First-principles data

At the r2SCAN level, an H atom (neighbours Ga at 1.53 Å (which has 3 O); nearest O at 2.56 and 2.62 Å) at interstitial H (charge -1; as H on metal; nearest metals Ga at 1.5 Å, Ga at 2.8 Å, Zn at 3.0 Å, Ga at 3.1 Å and Zn at 3.7 Å) in reduced-density amorphous InGaZnO<sub>4</sub> (ρ = 5.24 g cm⁻³) (remark: such values missed their lab check, which had only other elements; a learned potential made the glass; usually not the lowest form at this charge) shows a quadrupole coupling C_Q of ²H of 0.078 MHz and a field-gradient asymmetry η of 0.02.